Formula & Symmetry & Case & Theory & Remark & E_f [eV] \\
\hline
SrZn3Ga & I4mm & neutral Zn vacancy (4-fold site), 25-atom cell, from the pure elements & PET-OMat-S (machine-learned potential) & - & 0.70 \\
LaIr2Zn2B & P4/mmm & neutral Zn-on-B antisite, 24-atom cell, from the pure elements & r2SCAN+D3(BJ)-ATM & - & 2.27 \\
triclinic Pb3SeTe2 & P-1 & v_Pb^0 (next to 3 Se and 3 Te), 24-atom cell, from the pure elements & PET-OMAD-S (machine-learned potential) & - & 1.62 \\
triclinic Ba4Sr4Ca5 & P-1 & Ca_Ba^0, 26-atom cell, from the pure elements & optPBE-vdW & doubtful: it includes the strain energy of another functional's geometry & 0.07 \\
SrCaAg2 & Pmma & neutral Ag vacancy (next to 2 Ag, 6 Ca and 1 Sr), 32-atom cell, from the pure elements & r2SCAN+D4+SOC & doubtful: it includes the strain energy of another functional's geometry & 0.83 \\
orthorhombic Pd5Sn & Cmmm & v_Pd^0 (site 1 of 3), 36-atom cell, Pd-rich & HSE06 hybrid DFT & doubtful: it includes the strain energy of another functional's geometry & 0.91 \\
tetragonal Ta6WMo & I4/mmm & Mo_W^0, 32-atom cell, from the pure elements & HSE06 hybrid DFT & doubtful: it includes the strain energy of another functional's geometry & -0.27 \\
triclinic Ta2W2S7Te & P1 & v_Ta^0 (4-fold site), 24-atom cell, from the pure elements & rVV10 & doubtful: it relaxed to a cell whose proportions differ from the given one's by over 8% & 3.69 \\